First-principles data

ScPdLiAl intermetallic (F-43m), using the ScNiLiAl cell parameters by r2SCAN meta-GGA => density of states within about 0.2 eV of the Fermi energy 0.722 states/eV per atom, Fermi velocity averaged over the Fermi surface 3.323 10⁵ m/s, Hill-averaged shear modulus G_H 62.04 GPa, Young's modulus E in the Hill approximation 162.3 GPa, elastic stiffness constant C11 197.8 GPa, elastic stiffness constant C12 112.7 GPa